TiN(100), initially bare, with N swapped for 3 Cl at 2.8 nm⁻², recoil ejection of Ti from the surface, one trajectory following a 9.7 eV push of Ti directly away from the surface along its normal, 1 Ti-N and 4 Ti-Cl bonds holding it, 0.48 Å beneath the uppermost atom, 0.71 nm² cell at 0 K by r²SCAN molecular dynamics -> magnetic moment from the spin density inside the Ti's atomic spheres at a simulation time of 8.67 fs 1.21 μB, magnetic moment from the spin density inside the Ti's atomic spheres at a simulation time of 18.09 fs 1.49 μB, magnetic moment from the spin density inside the Ti's atomic spheres at a simulation time of 26.35 fs 1.69 μB, magnetic moment from the spin density inside the Ti's atomic spheres at a simulation time of 37.24 fs 1.85 μB, magnetic moment from the spin density inside the Ti's atomic spheres at a simulation time of 50.48 fs 2.02 μB, magnetic moment from the spin density inside the Ti's atomic spheres at a simulation time of 64.02 fs 2.19 μB